crystal; space group; functional; shear modulus of elasticity [GPa]; tensile modulus [GPa]; lateral contraction ratio ν; calculated density [g/cm^3]; bulk modulus under hydrostatic loading [GPa]; universal anisotropy index A^U
TiIn3Sc3Se8; R-3m; r2SCAN+rVV10; 28.2; 68.4; 0.21; 5.07; 39.0; 0.58
Ga4CoY2Ge2; I4/mmm; r2SCAN; 58.4; 145; 0.24; 6.62; 92.4; 0.09